Si vacancy on Si-terminated W5Si3-type W5Si3(100), without reconstruction, thermodynamically most stable termination by DFT-PBEsol (remark: the same calculation in r2SCAN missed its lab check on pure metals' adatoms) -> activation energy for migration along [001] 1.63 eV, Ea of diffusion ∥ [001], formation energy included, stoichiometric crystal at 300 °C 2.19 eV, ETS − E(lowest metastable state) on the migration path along [001] 0.82 eV, Em⊥, migration barrier perpendicular to the [001] direction 2.24 eV, total activation energy of diffusion (E_form + E_mig), direction perpendicular to [001], stoichiometric crystal at 300 °C 2.80 eV
bare Ta(110) surface, ordered monolayer of the carboxylic acid C5H10O2 (R-COOH → RCOO* + ½ H2, R = butyl), 1-molecule cell, 4.35 molecules/nm² by optB88-vdW on rev-vdW-DF2 geometries (remark: this kind of calculation missed its lab check; such changes were mostly too negative; noisy by about 0.05 eV; a carboxylate has bent over, and binds through its carbon too) -> work function shift relative to the uncoated surface -1.54 eV